Simulation summary

Calculations on a C atom (in C2H5; bonded to 2 H and C, and to 3 Mo of the surface) of reacted AlEt3 (split into C4H10Al (on Mo) and C2H5 (on Mo)) on clean Mo(110) surface (surface coverage 0.89 nm⁻²) with RPBE ΔSCF on r2SCAN+rVV10 geometries (remark: its lab check passed, but had no case like this; other products may be lower) yield a C 1s core-level binding energy relative to E<sub>F</sub> (calibrated against one experimental peak) of 284.77 eV.

Calculations on the reaction Si-CH3 + H2 → Si-H + CH4 of one molecule with one Si-CH3 bond in amorphous organosilicate dielectric (SiCOH) averaging 0.67 methyl groups per silicon atom (simulated as Si<sub>27</sub>C<sub>18</sub>O<sub>45</sub>H<sub>54</sub>) (a single 1.84 Å bond, picked for its low TS energy, between the attacked Si (bound to 3 O, 1 C) and the leaving C (bound to 3 H, 1 Si, angles to the bond 110°, 111°, 112°)) with r2SCAN on r2SCAN+rVV10 geometries (remark: barely checked against measurements; the glass is a bond-switching model; other bonds change too; probably about 0.2 eV too low, to judge by coupled cluster on molecules) yield a saddle-point energy (isolated molecule + pristine glass taken as zero) of 2.97 eV and an activation energy relative to the molecule's lowest-energy state next to the bond of 3.00 eV.

Calculations on a Ga atom (bonded to 4 O; 3.03 Å from the defect) at an O vacancy (charge 0; the missing O was bonded to 2 In and 1 Ga; nearest metals In at 1.8 Å, In at 2.3 Å, Ga at 2.6 Å, Ga at 3.0 Å and Ga at 3.3 Å) in amorphous In-Ga-Zn-O (In:Ga:Zn = 3:2:1) with r2SCAN (remark: such values missed their lab check; a learned potential made the glass; it may ionize in a larger cell) yield a ⁷¹Ga NMR quadrupolar coupling parameter C_Q of -10.2 MHz and an asymmetry parameter of the nuclear quadrupole interaction of 0.55.

Calculations on the second transition state in the aqueous cleavage of the Ga-P bond of Ga(OH)2(H2O)-PH2 (a cluster model of GaP) by acid hydrolysis with H3O⁺ (2 further explicit waters, etchant at 1 mol/L, hydrolysis; at this point: Ga-P breaks) with B3LYP-D4/C-PCM (remark: the vibrations don't confirm a saddle) yield a Ga-P bond distance (bond to the leaving group) of 3.356 Å and a modulus of the imaginary frequency ω<sub>i</sub> of 25 cm^-1.

With PBEsol with a finer k-mesh on r2SCAN+rVV10 geometries, we obtain for a shorted KNbO<sub>3</sub>-based FeCAP (P4mm phase, (001) orientation) with Au(001) electrodes (17 cation planes thick, ending in NbO2, fcc Au strained to fit the film, abrupt single-domain model) (remark: the same calculation in r2SCAN+rVV10 missed its lab check; sensitive to the k-mesh; carriers spilled into the film in r2SCAN+rVV10, so barriers and fields reflect a pinned band edge, not the interface; includes any change in the interface's bonding) a change in electron barrier height on polarisation reversal (pointing away from the electrode minus towards it) of 0.12 eV.

With rev-vdW-DF2, we obtain for Cl_ad on free-standing ML MoSi<sub>2</sub>N<sub>4</sub> (remark: such values missed their lab check) a (+/0) defect level above the top of the valence band of -0.20 eV, a (+/0) defect level below the bottom of the conduction band of 1.96 eV, a (+1/0) charge transition level relative to the vacuum level of -5.78 eV, a (0/−) defect level above the top of the valence band of 0.61 eV, a (0/−) defect level below the bottom of the conduction band of 1.15 eV and a (0/-1) charge transition level relative to the vacuum level of -4.97 eV.

With r2SCAN with HSE06 band edges, we obtain for interstitial Mg in diamond-cubic Ge (each chemical potential set to the energy per atom of the pure element) (remark: an unsure finite-size correction; a lower state may be missing; not checked against measurements) a defect formation enthalpy with the Fermi energy at midgap of 1.89 eV and a stable charge state q at midgap E<sub>F</sub> of 2 e.

With LAK on r2SCAN geometries, we obtain for a Zn atom (bonded to 4 O; 3.62 Å from the defect) at an O vacancy holding one H (charge -1; as H on metal; the missing O was bonded to 1 In, 1 Ga and 1 Zn; nearest metals Zn at 1.9 Å, In at 2.2 Å, Ga at 2.4 Å, Ga at 3.0 Å and Ga at 3.4 Å) in amorphous In-Ga-Zn oxide (In:Ga:Zn = 2:1:1) (remark: such values missed their lab check; a learned potential made the glass; metals trap two of the electrons, and in HSE06 such forms are almost never as stable as charge +1; includes a lasting rearrangement of the glass) a QCC C_Q for Zn-67 of 20.9 MHz.